Simulation summary

r²SCAN ΔSCF predicts that an Al atom (bonded to 1 O at 1.90 Å and 7 Ti at 2.61 to 3.11 Å; 3.2 Å from the defect's centre; in the electrode's outer plane) at Al on Hf's site (2.9 Å into the amorphous HfO2 from the electrode's outer plane) in a stack of amorphous HfO2 between Ti3AlC(001) electrodes (remark: atoms' shifts narrowly missed their lab check; one small model of the interface; includes a wider rearrangement of the stack; the stack's own moments are left out) has a core-level Al 2p binding energy (from the Fermi level, calibrated to one measured line) of 72.52 eV.

r²SCAN ΔSCF on HSE06 geometries predicts that an added Al atom (bonded to 6 O at 1.84 to 2.23 Å; 6.5 Å into the amorphous In3GaZn2O8 from the interface) at Al on In's site with added H (charge +1; 6.9 Å into the amorphous In3GaZn2O8 from the interface) in a stack of amorphous Al₂O₃/amorphous In₃GaZn₂O₈ heterostructure (remark: atoms' shifts narrowly missed their lab check; one small model of the interface; includes this model's interface dipole) has a core-level Al 2p binding energy (from the valence band maximum of amorphous In3GaZn2O8, calibrated to one measured line) of 72.86 eV.